Simulation summary

The (010) surface of InGaPAs [Cm] (6.1 Å film) was studied in HSE06@PBE, where its electron affinity equals 4.53 eV. The (100) surface of Ni2CuSn [Ama2] (8.5 Å film) was studied in PET-OMat-S (machine-learned potential), where its surface energy equals 1.20 J/m2. monoclinic scandium tantalate (ScTaO₄) [Pc, no. 7] was studied in MACE-MPA-0+D3(BJ) (machine-learned potential), where its bulk modulus equals 155 GPa. A (112̄0)-oriented surface of rhombohedral ordered ZnS₀.₅Se₀.₅ [R3m, no. 160] (7.8 Å film) was studied in LDA, where its ionization energy equals 6.07 eV.